When a neutral tungsten vacancy in CoNiW2P4 (cobalt nickel tungsten phosphide) (P-3m1, no. 164) (32-atom cell) is calculated with HSE, the density of states within about 0.4 eV of the Fermi level is 0.213 states/eV per atom.
When LaPtNi2 (C2/m) is calculated with SG4, the density of states within about 0.4 eV of the Fermi level is 0.886 states/eV per atom.
We ran vdW-DF3-opt1 on the neutral silver self-interstitial in Pt-Ni-Ag-Al compound PtNiAgAl3 (P3m1, no. 156) (24-atom cell) (remark: doubtful: a label or description may not fit the structure that was computed) and found that its density of states within about 0.4 eV of the Fermi level is 0.357 states/eV per atom.
When the neutral ruthenium self-interstitial in Ca2RuRh3Si4 (calcium ruthenium rhodium silicide) (P-4m2, no. 115) (30-atom cell) is calculated with r²SCAN, the density of states within about 0.4 eV of the Fermi level is 0.366 states/eV per atom.
When a neutral tungsten vacancy in Ti-W-Al compound Ti2WAl (Fm-3m, no. 225) (32-atom cell) is calculated with r²SCAN (remark: doubtful: the average over energy may be far from the value at the Fermi level itself, and can even change the other way), the density of states within about 0.4 eV of the Fermi level is 0.661 states/eV per atom.
When Ca substituting for In (site 2 of 2) in InSb-IV (Cmcm) (16.7% Ca) is calculated with HSE12s, the density of states within about 0.4 eV of the Fermi level is 0.290 states/eV per atom.
We ran GGA-PBEsol on neutral interstitial boron in Pt-Pd-Cu compound Pt8PdCu2 (P-1, no. 2) (33-atom cell) and found that its density of states within about 0.4 eV of the Fermi level is 1.060 states/eV per atom.
We ran r²SCAN on In3Al3P5Sb (P3m1, no. 156) and found that its density of states within about 0.4 eV of the Fermi level is 0.064 states/eV per atom.
When a neutral niobium-on-tantalum antisite in Ta2NbWS8 (tantalum niobium tungsten sulfide) (P-6m2, no. 187) (36-atom cell) is calculated with rVV10, the density of states within about 0.4 eV of the Fermi level is 0.521 states/eV per atom.
When Sc2SbSe (Pnma, no. 62) is calculated with DFT-LDA, the density of states within about 0.4 eV of the Fermi level is 0.533 states/eV per atom.
When Ti8AlS9 (titanium aluminum sulfide) (R3m, no. 160) (far pair) is calculated with r2SCAN+D3(BJ), the density of states within about 0.4 eV of the Fermi level is 0.329 states/eV per atom.
We ran r²SCAN on Cr2PtRh5 (Fmm2) (close pair) and found that its density of states within about 0.4 eV of the Fermi level is 1.007 states/eV per atom, its spin polarisation near the Fermi level is 26.91 %, its net spin moment of the cell is 7.545 μB, its largest spin moment on one atom is 2.827 μB and its interaction energy of the pair (negative for attraction) is 0.035 eV.
When a neutral barium vacancy in Ba2SrReO6 (barium strontium rhenium oxide) (C2/m, no. 12) (30-atom cell) is calculated with r2SCAN+rVV10, the density of states within about 0.4 eV of the Fermi level is 0.374 states/eV per atom.
When Hf3AlC2 MAX phase (P63/mmc) is calculated with HSE, the density of states within about 0.4 eV of the Fermi level is 0.193 states/eV per atom.
When substitutional niobium on the titanium site in titanium diselenide (C2/m, no. 12) (1 in 12) is calculated with r2SCAN+D3(BJ)-ATM, the density of states within about 0.4 eV of the Fermi level is 0.344 states/eV per atom.
We ran rVV10 on substitutional selenium on the sulfur site (site 1 of 4) in ZrWMo2S8 (zirconium tungsten molybdenum sulfide) (P-6m2, no. 187) (1 in 24) (remark: doubtful: the cells may differ in a second way, such as a distortion that only some of them made, so their differences needn't come from the stated change) and found that its density of states within about 0.4 eV of the Fermi level is 0.138 states/eV per atom.